Calculated properties

crystal  system  functional  remark  net Bader charge of the aluminum atom in the ground state [e]  Bader charge on core-ionised Al, counting the hole's positive charge [e]
amorphous Al2O3 surface at a coverage of 7.2 OH per nm²  surface Al atom (bonded to 4 O, and to Si of the adsorbate; 1.6 Å below the adsorbate-free surface's top heavy atom) beside reacted SiCl2 (turned into Cl2HOSi (with OH from the slab, on Al)), surface coverage 0.90 nm⁻²  r2SCAN on r2SCAN+rVV10 geometries  one small patch, and a learned potential made the glass; the surface is metastable, as it has a lower form; other products may be lower  2.40  2.25
pristine AlN (10-10) facet  surface Al atom (bonded to 3 N, and to C of the adsorbate; 0.1 Å below the adsorbate-free surface's top heavy atom) beside reacted SiMe3Cl (split into C3H9Si (on Al and N) and Cl (on Al)), surface coverage 1.08 nm⁻²  r2SCAN on r2SCAN+rVV10 geometries  other products may be lower  2.39  2.63